Simulation summary

rev-vdW-DF2 on r2SCAN+rVV10 geometries gives lone zirconium adatom on suspended monolayer 1H-MoSe2 with one oxygen dopant replacing an Se atom of the upper face (remark: not checked against measurements; the top is a crossing of two electronic states; a trap on the path costs more to leave; from below, a trap on the path costs more to leave; the highest hop lies on one face, not in the crossing) a top-to-bottom penetration barrier (E_b) from the as-landed adsorbed state of 1.41 eV and a bottom-to-top penetration barrier (E_b) from the as-landed adsorbed state of 0.11 eV.

rev-vdW-DF2 predicts that Sr adatom on a free-standing 1H-NbS2 monolayer with a V_S2 column vacancy (top and bottom S of the same column missing) (remark: not checked against measurements; a trap on the path costs more to leave) has a through-plane migration barrier across the sheet from the landing site of 3.44 eV.

rev-vdW-DF2 on r2SCAN+rVV10 geometries gives single Y atom on unsupported 1H-phase MoTe2 monolayer with one Mo atom removed (remark: not checked against measurements; a trap on the path costs more to leave; leaving the opening costs more) a through-plane migration barrier across the sheet from the landing site of 0.55 eV.

r2SCAN+rVV10 predicts that one Ti atom on free-standing pristine monolayer WSe2 in the 1H phase, under 2% biaxial tension (remark: not checked against measurements; a trap on the path costs more to leave; assumes that the spin changes freely) has a through-plane migration barrier across the sheet from the landing site of 0.49 eV.

r2SCAN+rVV10 predicts that a single Si atom on a freestanding h-BN monolayer with one B vacancy (remark: r2SCAN+rVV10 missed the one such barrier measured; only between two bound sites, not for getting free; leaving the opening costs more) has a through-sheet diffusion barrier measured from the landing position of 2.26 eV.

RPBE on r2SCAN+rVV10 geometries predicts that one Nb adatom on free-standing monolayer 1T-PtSe2 with one Pt vacancy (remark: not checked against measurements; may not be converged; a trap on the path costs more to leave; from below, a trap on the path costs more to leave) has a top-to-bottom penetration barrier (E_b) from the as-landed adsorbed state of 0.34 eV and a bottom-to-top penetration barrier (E_b) from the as-landed adsorbed state of 3.79 eV.

HSE06+rVV10 on r2SCAN+rVV10 geometries gives lone cadmium atom on a free-standing one-layer 1T-HfS2 membrane with two S vacancies, one in each face and as near each other as possible (remark: not checked against measurements) a through-plane migration barrier across the sheet from the landing site of 2.04 eV.

HSE06+rVV10 on r2SCAN+rVV10 geometries predicts that single Ti atom on freestanding pristine monolayer 1H-MoSe2 (remark: not checked against measurements; the saddle is unconfirmed; a trap on the path costs more to leave; the highest hop lies on one face, not in the crossing; assumes that the spin changes freely) has a through-plane migration barrier across the sheet from the landing site of 0.71 eV.

rev-vdW-DF2 on r2SCAN+rVV10 geometries predicts that one Sr atom on free-standing monolayer 1H-MoSe2 with O in place of one Se of the upper face (remark: not checked against measurements; assumes that the spin changes freely) has a top-to-bottom penetration barrier (E_b) from the as-landed adsorbed state of 5.15 eV and a bottom-to-top penetration barrier (E_b) from the as-landed adsorbed state of 4.22 eV.

rev-vdW-DF2 on r2SCAN+rVV10 geometries predicts that Ga single atom on defective free-standing 1H-MoSe2 monolayer with a four-atom vacancy (1 Mo + 3 neighbouring Se) cut from the upper side (remark: not checked against measurements; a trap on the path costs more to leave; from below, a trap on the path costs more to leave; leaving the opening costs more) has a top-to-bottom penetration barrier (E_b) from the as-landed adsorbed state of 0.17 eV and a bottom-to-top penetration barrier (E_b) from the as-landed adsorbed state of 0.08 eV.

rev-vdW-DF2 on r2SCAN+rVV10 geometries gives one Ta adatom on 6% biaxially tensile-strained free-standing monolayer 1H-MoS2 with two S vacancies, one on each face, as near as they can be (remark: not checked against measurements; leaving the opening costs more) a through-plane migration barrier across the sheet from the landing site of 1.24 eV.

rev-vdW-DF2 on r2SCAN+rVV10 geometries gives one Pb atom on free-standing monolayer 1T-HfSe2 with two Se vacancies, one in each face and as close as they can be (remark: not checked against measurements; may not be converged; the empty opening is metastable; leaving the opening costs more) a through-plane migration barrier across the sheet from the landing site of 0.61 eV.

rev-vdW-DF2 on r2SCAN+rVV10 geometries predicts that Pb single atom on defective free-standing 1H-WSe2 monolayer with a four-atom vacancy (1 W + 3 neighbouring Se) cut from the upper side (remark: not checked against measurements; leaving the opening costs more) has a top-to-bottom penetration barrier (E_b) from the as-landed adsorbed state of 1.16 eV, a bottom-to-top penetration barrier (E_b) from the as-landed adsorbed state of 1.17 eV and an activation energy for penetration of the sheet from its lowest-energy site of 1.26 eV.

rev-vdW-DF2 on r2SCAN+rVV10 geometries gives Pb single atom on pristine 1T-phase PtS2 monolayer, free-standing (remark: not checked against measurements) a through-plane migration barrier across the sheet from the landing site of 3.44 eV.

HSE06-D3(BJ) on r2SCAN+rVV10 geometries gives one chlorine atom on suspended monolayer 1H-WS2 with a single top-side sulfur vacancy (remark: r2SCAN+rVV10 missed the one such barrier measured; bonds of the sheet break open; the atom probably desorbs more easily than it passes; partly strain, at r2SCAN+rVV10's lattice constant) a barrier for passage through the layer for an atom arriving from above, measured from where it lands of 8.16 eV and a barrier for passage through the layer for an atom arriving from below, measured from where it lands of 5.88 eV.

HSE06+rVV10 on r2SCAN+rVV10 geometries gives Mg single atom + 2 V_Se (adjacent, both top layer) in free-standing 1H-WSe2 monolayer (remark: not checked against measurements; assumes that the spin changes freely) a top-to-bottom penetration barrier (E_b) from the as-landed adsorbed state of 3.77 eV and a bottom-to-top penetration barrier (E_b) from the as-landed adsorbed state of 2.45 eV.